First-principles data

At the LAK on r2SCAN geometries level, Hg-doped InSb (F-43m, 4.5×10²⁰ cm⁻³, 3.12% of In sites substituted) (periodic array of neutral dopants, at the undoped r2SCAN+rVV10 lattice, no spin-orbit coupling) (remark: not checked against measurements) shows a calculated E_C − E_V of the undoped host of 0.346 eV.
At the PBE0-D3(BJ)/SMD//B3LYP-D4 with no outer waters level, the aqueous conversion of [TiO(C3H4O3)(OH)2]²⁻ (distorted trigonal bipyramidal, singlet, ligand bound by 1 alcohol O and 1 carboxyl O) to [Ti(C3H4O3)(OH)4]²⁻ (octahedral, singlet, ligand bound by 1 alcohol O and 1 carboxyl O) (balanced by liquid water; ligand, in any protonation state: L-lactate) (remark: not checked against measurements) shows a standard ΔG at 25 °C of 16.5 kJ/mol.
At the HSE06 on HSE06+D3(BJ) geometries level, a Mo atom (bonded to 1 F at 2.20 Å and 5 S at 2.37 to 2.39 Å; bonded to the added F; 3.1 Å into the monolayer MoS2 from the other interface) at an S vacancy with added 2 F (charge 0; 0.8 Å into the monolayer MoS2 from the interface) in a stack of amorphous SiO2 on monolayer MoS2 (remark: one small model of the interface) shows an IAO partial charge on Mo in the ground state of 0.54 e.
At the r2SCAN level, niobium substituting for magnesium in Mg1 Se4 Zn3 (P-43m) (an ordered alloy) shows a r_min(Nb–Se), charge state q = 0 of 2.57 Å and an off-center displacement of Nb (charge state 0) of 0.22 Å.